{"formula": "CdB2GeO6", "sg": "R-3", "xc": "DFT-PBEsol", "remark": "without LO-TO splitting", "top zone-centre optical mode [cm^-1]": 1229}
{"formula": "cerium palladium antimonide CePdSb", "sg": "P63/mmc", "xc": "PET-OMat-S (machine-learned potential)", "remark": "without LO-TO splitting", "top zone-centre optical mode [cm^-1]": 187}
{"formula": "yttrium scandium indium nitride YSc2InN4", "sg": "P4mm", "xc": "DFT-PBEsol", "remark": "without LO-TO splitting", "top zone-centre optical mode [cm^-1]": 607}
{"formula": "zirconium ruthenium silicide ZrRuSi2", "sg": "R-3m", "xc": "PET-OMat-S (machine-learned potential)", "remark": "without LO-TO splitting", "top zone-centre optical mode [cm^-1]": 362}
{"formula": "PbCdSTe", "sg": "R3m", "xc": "DFT-PBEsol", "remark": "without LO-TO splitting", "top zone-centre optical mode [cm^-1]": 227}
{"formula": "intermetallic BaCu2Al", "sg": "R-3m", "case": "+0.75% uniaxial strain along [0001]", "xc": "DFT-HSE06", "remark": "without LO-TO splitting", "top zone-centre optical mode [cm^-1]": 295}
{"formula": "Li2CdSnS4", "sg": "I-42m", "case": "+3% biaxial strain in the (001) plane, other dimensions held", "xc": "DFT-r2SCAN", "remark": "without LO-TO splitting", "top zone-centre optical mode [cm^-1]": 330}
{"formula": "AgGa3As2S2", "sg": "P-4m2", "case": "on the lattice of AgGa3As2Se2", "xc": "DFT-HSE06", "remark": "without LO-TO splitting", "top zone-centre optical mode [cm^-1]": 317}
{"formula": "Sn6STe5", "sg": "P-3m1", "xc": "DFT-r2SCAN", "remark": "without LO-TO splitting", "top zone-centre optical mode [cm^-1]": 181}
{"formula": "Pb4SiGe5", "sg": "Cm", "case": "on the lattice of Sn4SiGe5", "xc": "DFT-r2SCAN", "remark": "without LO-TO splitting", "top zone-centre optical mode [cm^-1]": 382}
{"formula": "In3Te4", "sg": "R-3m", "case": "+1.5% uniaxial strain along [1-100], other dimensions held", "xc": "r2SCAN+D3(BJ)", "remark": "without LO-TO splitting", "top zone-centre optical mode [cm^-1]": 156}
{"formula": "intermetallic PtCu4", "sg": "I4/m", "xc": "DFT-r2SCAN", "remark": "without LO-TO splitting", "top zone-centre optical mode [cm^-1]": 223}